Cu3Sn (P63/mmc), Pb substituting for Sn, 25% Pb by DFT-r2SCAN => electronic density of states near the Fermi level (within about 0.4 eV) 0.276 states/eV per atom
WCr2P3 (P-6m2, hexagonal) by DFT-PBEsol => electronic density of states near the Fermi level (within about 0.4 eV) 0.547 states/eV per atom
PtAs (P63/mmc, hexagonal), Ge_As, 12.5% Ge doping by DFT-PBEsol => electronic density of states near the Fermi level (within about 0.4 eV) 0.474 states/eV per atom
TiMoWNiGe8 (Pm) by LAK => electronic density of states near the Fermi level (within about 0.4 eV) 0.308 states/eV per atom
Mn3IrN (R-3m, rhombohedral) by DFT (LDA) (remark: not the ground state) => electronic density of states near the Fermi level (within about 0.4 eV) 1.521 states/eV per atom, DOS spin polarization near E_F 23.94 %, largest local magnetic moment (spin contribution) 1.978 Bohr magnetons
Ta3NbC4 (R-3m), neutral C vacancy (next to 3 Nb and 3 Ta), 32-atom cell by DFT-PBE => electronic density of states near the Fermi level (within about 0.4 eV) 0.349 states/eV per atom
SnPt2Se6 (P-3m1, trigonal), In_Pt, 12.5% In doping by rev-vdW-DF2 => electronic density of states near the Fermi level (within about 0.4 eV) 0.235 states/eV per atom
ZrGeSi (F222, orthorhombic) by DFT-r2SCAN => electronic density of states near the Fermi level (within about 0.4 eV) 0.303 states/eV per atom